Calculated properties

When monoclinic B1 Ca1 La2 Sn1 (No. 12) is calculated with r2SCAN, the theoretical bandgap is 0.0 eV.

We ran HISS on YScIn2N4 (P21/m) and found that its theoretical bandgap is 2.9 eV.

When the orthorhombic Al3 As3 Ga2 Sb2(100) surface (No. 44) (4.1 Å slab) is calculated with r2SCAN, the theoretical bandgap is 1.3 eV.

We ran GAM on tetragonal Co1 Fe1 Sb2 Ti2 (No. 122) and found that its theoretical bandgap is 0.0 eV.